Simulation summary

When the Be–S complex (Be$_{\mathrm{Ga}}$–S$_{\mathrm{N}}$) in wurtzite GaN [P6$_{3}$mc] (charge 0, Cs symmetry) is calculated with HSE06 at r2SCAN's lattice, the average distance between the defect Be atom and 3 neighboring N atoms is 1.761 Å.